{"compound": "Ba4SnGeSeS7", "space_group": "P1", "method": "HISS", "energy relative to the composition-weighted average of Ba₄Sn₂SeS₇ and Ba₄Ge₂SeS₇ in their P1 forms [meV atom⁻¹]": 7.818}
{"compound": "LiSrRhF₆", "space_group": "P312, trigonal", "method": "HISS", "remark": "doubtful", "directional harmonic mean hole mass ⟨1/mh*⟩⁻¹ [m0]": 6.244}
{"compound": "BaAu₂SnS₂Se₂", "space_group": "C2, monoclinic", "method": "DFT (PBEsol)", "remark": "without LO-TO splitting", "highest phonon wavenumber at q = 0 (without LO–TO splitting) [cm⁻¹]": 319}
{"compound": "Li₂GaScO₄", "space_group": "P2/m, monoclinic", "method": "MACE-MPA-0 (machine-learned potential)", "formation energy from the elements [eV atom⁻¹]": -2.57}
{"compound": "TiHfAu", "space_group": "P-3m1, trigonal", "method": "vdW-DF-cx", "formation energy from the elements [eV atom⁻¹]": -0.23}
{"compound": "KSrAs", "space_group": "F-43m, cubic", "method": "DFT-LDA", "formation energy from the elements [eV atom⁻¹]": -0.78}
{"compound": "VTe₂", "space_group": "P-6m2, hexagonal", "system": "+2% biaxial strain in the (0001) plane", "method": "PBEsol+DMFT", "theoretical electronic band gap [eV]": 0.00}
{"compound": "ScZrAl₄", "space_group": "F-43m, cubic", "method": "r²SCAN-L", "DOS near EF (about ±0.2 eV) [states/eV per atom]": 0.386}
{"compound": "orthorhombic KCN", "space_group": "Pmmn, orthorhombic", "system": "+2.25% shear strain between [001] and [100]", "method": "DFT-LDA", "average electronic part of the relative permittivity": 2.112, "isotropically averaged refractive index n(λ → ∞)": 1.453, "experimental value": "unstrained KCN (Fm-3m): refractive index 1.41 (single crystal, at 589 nm, 298 K)"}
{"compound": "Ti₄W₅", "space_group": "P-3m1, trigonal", "method": "r2SCAN meta-GGA", "V/N [A^3/atom]": 16.0}
{"compound": "Rh₂Ni₂Mg₃In", "space_group": "Fmmm, orthorhombic", "system": "-1.5% biaxial strain in the (100) plane", "method": "r²SCAN+rVV10", "DOS near EF (about ±0.2 eV) [states/eV per atom]": 0.230, "total energy per atom referenced to zero strain [meV atom⁻¹]": 3.967, "mean in-plane stress σ∥ (positive = tensile) [GPa]": -2.902}
{"compound": "wurtzite MgSe", "space_group": "P6₃mc, hexagonal", "system": "-4.5% biaxial strain in the (10-10) plane", "method": "HSE06 hybrid DFT", "remark": "without LO-TO splitting", "highest phonon wavenumber at q = 0 (without LO–TO splitting) [cm⁻¹]": 304}